Task: estimate the r2SCAN meta-GGA result for the fcc Ir(111)/Ir(111) interface with 12.1 × 10¹⁴ B atoms/cm² between the two sides (layers from bottom to top, close-packed rows in parallel, the two leads related by a twin) (remark: an idealized interface).
Answer: average Bader charge of B atoms in the interlayer 0.40 e and closest B-Ir approach 2.13 Å